Calculated properties

Formula; System; Functional; Remark; Result
gaseous AlOF2⁻; singlet, anion of: difluorooxoaluminium; ωB97X-D3(BJ); -; "d(Al–O) 1.629 Å; distance from the aluminum centre to a ligand fluorine atom 1.699 Å; fluorine–aluminum–fluorine angle 103 degrees; F–Al–O angle 128 degrees"
the third transition state in the aqueous cleavage of the Al-O bond of Al(OH)2(H2O)-OSi(OH)3 (a cluster model of a silicate of Al) by HF with H3O⁺; "3 further explicit waters, etchant at 1 mol/L, its parts already together, a path on which the metal first binds the new group; at this point: Al-O breaks"; B3LYP-D4/C-PCM; -; "Al–O(leaving group) distance 2.688 Å; magnitude of the unstable-mode frequency 62 cm⁻¹"
third transition state in the aqueous cleavage of the Al-O bond of [Al(OH)3-OSi(OH)3]⁻ (a cluster model of a silicate of Al) by H2O2 (keeping its O-O bond); "3 further explicit waters, etchant at 1 mol/L, a path on which the metal first binds the new group; at this point: Al-O breaks"; B3LYP-D4/C-PCM; -; "Al–O(leaving group) distance 2.523 Å; magnitude of the unstable-mode frequency 77 cm⁻¹"
transition state of the gas-phase ligand exchange Ir(acac)(CO)2 + Al(CH3)2Cl → IrCl(CO)2 + Al(acac)(CH3)2; "singlet path, step 2 of 2; acac: acetylacetonate"; ωB97X-D3(BJ); -; "Al-O internuclear distance for the bond formed in going from reactants to products 1.85 Å; Mayer bond order of the Al–O bond formed in the reaction 0.77"
gas-phase reaction Al(CH3CH(CH3)O)(CH3)2 + cyclo[OSiH2OSiH2] → Al(OSiH2OSiH2OCH(CH3)2)(CH3)2; "second reactant: a molecular model of a siloxane ring of two Si; surface modeled: silica"; ωB97X-D3(BJ); "the new group bends back onto the metal, which a surface may not allow; the bond is only partly broken in the product"; "separation in the product of the aluminum and oxygen atoms whose bond was cleaved 1.98 Å; BO_Mayer(Al–O) of the broken bond in the product 0.42; r(Al–O) for the bond formed in the product 1.75 Å; Al–O Mayer bond order in the product (new bond) 0.95; r(Si–O) for the bond formed in the product 1.69 Å; Si–O Mayer bond order in the product (new bond) 0.88"
transition state in the aqueous cleavage of the Al-O bond of Al(OH)2(H2O)-OSi(OH)3 (a cluster model of a silicate of Al) by acid hydrolysis with H3O⁺; "3 further explicit waters, etchant at 1 mol/L, hydrolysis; at this point: Al-O breaks"; B3LYP-D4/C-PCM; -; "Al–O(leaving group) distance 2.663 Å; magnitude of the unstable-mode frequency 75 cm⁻¹"
fourth transition state in the aqueous cleavage of the Al-O bond of Al(OH)2(H2O)-OSi(OH)3 (a cluster model of a silicate of Al) by HF2⁻; "3 further explicit waters, etchant at 1 mol/L, a path on which the metal first binds the new group; at this point: Al-O breaks"; B3LYP-D4/C-PCM; -; "Al–O(leaving group) distance 2.641 Å; magnitude of the unstable-mode frequency 66 cm⁻¹"
the second transition state in the aqueous cleavage of the Al-O bond of Al(OH)F(H2O)-OAl(OH)2(H2O) (a cluster model of Al2O3) by F⁻; "3 further explicit waters, etchant at 1 mol/L, a path on which the metal first binds the new group; at this point: Al-O breaks"; B3LYP-D4/C-PCM; -; "Al–O(leaving group) distance 2.662 Å; magnitude of the unstable-mode frequency 97 cm⁻¹"
the intermediate in the aqueous cleavage of the Al-O bond of Al(OH)F(H2O)-OAl(OH)2(H2O) (a cluster model of Al2O3) by HCl; "3 further explicit waters, etchant at 1 mol/L, its parts already together, a path on which the metal first binds the new group; at this point: with the bond whole and a new group other than water on the metal"; B3LYP-D4/C-PCM; -; "Al–O(leaving group) distance 1.900 Å; internuclear separation R(Al–Cl) of the new bond 2.357 Å; new bond–leaving group bond angle 87 degrees"
gaseous Al(OH)⁺; doublet, cation of: hydroxoaluminium; ωB97X-D3(BJ); -; d(Al–O) 1.600 Å
gaseous AlH2(acac); acac: acetylacetonate; PBE0-D3(BJ); -; "Al–O distance, centre to ligand 1.836 Å; Al–H distance, centre to ligand 1.586 Å; partial charge on the central Al from intrinsic atomic orbitals 0.94 e; Bader partial charge on the central aluminum atom 2.38 e"
first reaction intermediate formed when the HF2⁻ ion cleaves the Al-O bond of Al(OH)F(H2O)-OAl(OH)2(H2O) (a model cluster for Al2O3) in aqueous solution; "3 further explicit waters, etchant at 1 mol/L, a path on which the metal first binds the new group; at this point: with the bond whole and a new group other than water on the metal"; B3LYP-D4/C-PCM; -; Al–O(leaving group) distance 1.918 Å
transition state in the aqueous cleavage of the Al-O bond of Al(OH)2(H2O)-OAl(OH)2(H2O) (a cluster model of Al2O3) by water (helped by NH3); "3 further explicit waters, etchant at 1 mol/L, hydrolysis; at this point: Al-O breaks"; B3LYP-D4/C-PCM; -; "Al–O(leaving group) distance 2.610 Å; magnitude of the unstable-mode frequency 115 cm⁻¹"